low-cristobalite SiO2(101) carrying 4.9 single silanol (≡Si–OH) sites per nm², etch step (*O)3SiF + HF(g) → (*O)2SiF2 + *OH (HF breaking the Si-O back bond; biaxially strained by +2%), 1.70 nm² slab model | rev-vdW-DF2//r2SCAN+rVV10 (remark: r2SCAN+rVV10 missed its lab check on barriers; a higher saddle may lie on the way) | energy barrier from the adsorbed reactants to the transition state: 1.46 eV | transition-state energy relative to the separated reactants: 0.78 eV | backward activation energy E_a,b: 0.80 eV
F-Si(100) surface (2×1, 1 F on each dimer atom), etch step (*Si)2(*SiF)Si• + SF4(g) → (*Si)2(*SiF)SiF + SF3(g) (the dangling bond taking F from SF4), 1.18 nm² slab model | RPBE//r2SCAN+rVV10 (remark: r2SCAN+rVV10 missed its lab check on barriers; semilocal DFT tends to lower or remove radicals' barriers) | energy barrier from the adsorbed reactants to the transition state: 0.06 eV | transition-state energy relative to the separated reactants: 0.37 eV | activation energy of the reverse reaction starting from the adsorbed products: 1.83 eV
otherwise H-covered Ge(001)-2×1, reaction C2H5* → H* + C2H4(g) (β-hydride elimination; the group's β H atom goes to the Ge atom that bore the alkyl) at the two atoms of one dimer (Ge-C2H5 and Ge-H), 2.56 nm² cell | HSE06-D3(BJ)//r2SCAN+rVV10 (remark: not checked against measurements; a lower path may exist; other bonds change too) | E_act: 3.49 eV | reverse reaction barrier relative to the adsorbed product state: 0.86 eV
β-Si3N4(0001) with 6.0 × 10^14 cm⁻² NH2 and 6.0 × 10^14 cm⁻² NH, etch step (*N)2(*NH)SiF + HF(g) → (*N)2SiF2···*NH2 (HF adding across the Si-N back bond (to *NH), with a neighbouring group of the surface as the proton's relay), A = 1.50 nm² per surface cell | r2SCAN+rVV10 (remark: this method missed its lab check on barriers; a higher saddle may lie on the way; other bonds change too) | intrinsic activation energy (relative to the adsorbed reactant): 1.33 eV | transition-state energy relative to the separated reactants: 0.51 eV